Computed values

VASP (PBEsol with hybrid band edges) predicts that GaAs with 25% AlAs, doped with 10^16.1 cm⁻³ Cd, grown at 875 °C with anion share 0.5 (remark: in holes, at the solubility limit) has a log10 of the maximum achievable doping in cm⁻³ of 18.45.